According to PBEsol, a (11-20)-oriented surface of AlVC2 (P6_3mc) (thickness t = 4.9 Å) has an electron affinity of 4.14 eV.
According to LDA, SnSi2Ge3 (P3m1) has a density of states within about 0.4 eV of the Fermi level of 0.089 states/eV per atom.
At the LDA level, a (0 1 0)-oriented surface of CoNi2Al3 (P2_1/m) (thickness t = 6.0 Å) (remark: doubtful: it includes the strain energy of another functional's geometry) shows a surface energy of 2.12 J/m².
At the PBEsol level, a (0 0 1)-oriented surface of C54-titanium disilicide (thickness t = 6.4 Å) shows a mean distance to the nearest neighbour of 2.530 Å, a distance between the film's outermost nuclei of 4.302 Å and a shortest distance between two atoms of 2.512 Å.
According to PBEsol, a (1 1 1)-oriented surface of CaF2-type nickel disilicide (thickness t = 9.4 Å) has a density of states within about 0.2 eV of the Fermi level of 0.322 states/eV per atom.
At the PBE+D3(BJ) level, a (10-10)-oriented surface of Si2CGe (P6_3mc) (thickness t = 5.9 Å) shows a density of states within about 0.2 eV of the Fermi level of 0.427 states/eV per atom.
According to GFN1-xTB (tight binding), the Nb_Ti defect in TiMoS4 (P-6m2) (substituted fraction x = 1/4) (remark: doubtful: it relaxed to a cell whose proportions differ from the given one's by over 8%) has a density of states within about 0.4 eV of the Fermi level of 0.404 states/eV per atom.
At the PBE level, the Si_As defect (site 3 of 3) in Ga6PNAs3Sb (P1) (substituted fraction x = 1/12) shows a substitution energy of 1.05 eV.
At the HSE06@PBE level, ordered Ge0.25Si0.75 (R3m) shows a calculated band gap of 1.08 eV.
According to PBE+D3(BJ), an atomically thin sheet of ordered GaTe0.5Se0.5 (P6_3mc) (2 ML) (remark: doubtful) has an electron affinity of 3.87 eV.
At the r2SCAN+D4 level, an atomically thin sheet of ordered In0.75Ga0.25Se (Pm) (2 ML) shows a mean electron mass of 0.17 electron masses.
According to vdW-DF2, cesium hexachlororhenate (Cs2ReCl6) (Fm-3m) has a largest spin moment on one atom of 2.235 μB.